Calculated properties

crystal	space group	system	functional	remark	result	observed
LiCr₃O₈	Pnnm, no. 58	neutral missing chromium atom (VCr) (4-fold site), periodic cell with 48 atoms	r²SCAN+rVV10	not the ground state; doubtful	calculated width of the largest electronic gap close to EF 0.238 eV	-
indium(II) telluride	P6₃/mmc, no. 194	-	LDA	doubtful: it includes the strain energy of another functional's geometry	E_form -0.26 eV per atom	InTe (I4/mcm): formation enthalpy -17.2 kcal/mol (298 K)
NdMn₂Si₂	I4/mmm, no. 139	(100) facet, film 3.9 angstroms in thickness	PET-OMat-S (machine-learned potential)	-	surface energy γ 1.72 J m⁻²	-
NbMo	Cmmm, no. 65	neutral missing molybdenum atom (VMo), biaxial ε∥ = -1.5% on (100), 32 atoms/cell	GGA-PBEsol	-	density of states within about 0.4 eV of the Fermi energy 0.761 states/eV per atom	-